compound; symmetry; theory; refractive index at long wavelengths; electronic permittivity; refractive index at 589 nm; birefringence at long wavelengths; birefringence at 589 nm; onset of direct absorption at 1 per μm [eV]
yttrium bismuth plutonium oxide (YBi2PuO8); C2/m; r2SCAN shifted to the HSE06 gap; 2.30; 5.30; 2.67; 0.216; 0.517; 2.15